Calculated properties

rhombohedral ordered GeSe0.5Te0.5 (#160), (11-20) facet, 6.1 Å thick film by DFT-HSE06 → ionization energy 5.26 eV
PtS (P42/mmc) by DFT-r2SCAN → cell length a 3.496 angstrom, lattice parameter c 6.111 angstrom; vs observed: a = 3.47, c = 6.11 Å (cooperite, 298 K, X-ray diffraction)
tetragonal Al5Ag4 (#139), (100) facet, 17.1 Å thick film by DFT (LDA) → workfunction 4.36 eV
tetragonal CoTa2 (#140), Si incorporated on the Co sublattice, 1 in every 8 substituted by MS-B86bl → DOS within ~0.4 eV of EF 0.907 states/eV per atom